First-principles data

Within HSE06 (relaxed in HSE06), H interstitial in amorphous InGaZnO4 (cooling rate 270 K/ps) (remark: a learned potential made the glass; not checked against measurements; the RPA puts such levels lower in energy) is found to have a standard deviation over sites of the (+1/-1) transition level (only hydride configurations counted for charge -1) of 0.19 eV.